Fe4S2TeSe, sheet by LDA (remark: doubtful: the cell and its end members may not have kept one structure) -> E_mix (reference: Fe₂SSe and Fe₂STe sheets of the same type) -2.707 meV/atom
Fe₈S₄Te₃Se, 2D sheet by WC (remark: doubtful: the cell and its end members may not have kept one structure) -> E_mix (reference: Fe₂SSe and Fe₂STe sheets of the same type) -0.29 meV/atom